According to HSE06, the (010) surface of ScIn3S6 [P21/m] (3.8 Å film) has an E<sub>vac</sub> − E<sub>CBM</sub> of 4.51 eV. At the HSE06 level, a copper-for-magnesium substitution in barium magnesium tetrafluoride [Cmcm] (1 out of 4) shows a substitution energy of 5.42 eV. According to HSE06, a neutral missing titanium atom (site 2 of 3) in Ta<sub>4</sub>Ti<sub>3</sub>SiC<sub>4</sub> [P3m1] (pure-element reservoirs, 48-atom supercell) (remark: doubtful: it includes the strain energy of another functional's geometry) has a formation energy of 4.76 eV. According to PBEsol, Ir substituting for Ru in NaBa3Ru2O9 [P63/mmc] (1 in 4) (remark: not the ground state; doubtful) has a total magnetic moment per cell of 5 μ_B and a maximum site-projected spin moment of 1.208 μ_B. According to HSE06, the neutral arsenic self-interstitial in Ga<sub>5</sub>In<sub>2</sub>PAs<sub>6</sub> [R3m] (simulation box of 42 atoms) (remark: doubtful) has a total magnetic moment per cell of 0.000 μ_B and a maximum site-projected spin moment of 0.000 μ_B. According to r2SCAN+rVV10, the (100) surface of CaLa2Ni2 [Cmmm] (6.2 Å film) has an E<sub>vac</sub> − E<sub>F</sub> of 2.86 eV. At the HISS level, silver tetraiodocadmate [I-42m] shows a theoretical minimum direct energy gap of 3.387 eV. At the AFQMC level, Ca<sub>2</sub>HFCl<sub>2</sub> [P-4m2] shows an E<sub>coh</sub> of 4.234 eV per atom. At the PBEsol level, a neutral Ag vacancy in Ba2SrAg6 [P-31m] (27-atom cell) shows an electronic DOS in a window of about ±0.4 eV centered on the Fermi energy of 0.426 states/eV per atom. According to revM06, a neutral missing selenium atom in ordered SnSe<sub>0.25</sub>Te<sub>0.75</sub> [Cmmm] (simulation box of 32 atoms) (remark: doubtful) has a theoretical max. energy gap near E<sub>F</sub> of 1.126 eV and a theoretical HOMO-LUMO gap of 1.126 eV. At the optPBE-vdW level, As substituting for Te in Cd2HgSeTe2 [C2] (1 in 8) (remark: doubtful: it includes the strain energy of another functional's geometry) shows a substitution energy of 1.15 eV. At the r2SCAN level, Y5Ir2O12 [C2/m] (remark: doubtful) shows a cell volume per atom of 13.2 Å^3/atom.